First-principles data

## CaIr2GaSi, (100) film, about 8 Å thick (on the ordered crystal's own axes), with Eu for the outermost Ca
DFT (r2SCAN) results
work function φ: 4.02 eV